{"formula": "MnSn2O2Cl2", "sg": "#12", "case": "parallel spin configuration", "xc": "B3LYP", "calculated band gap [eV]": 3.9}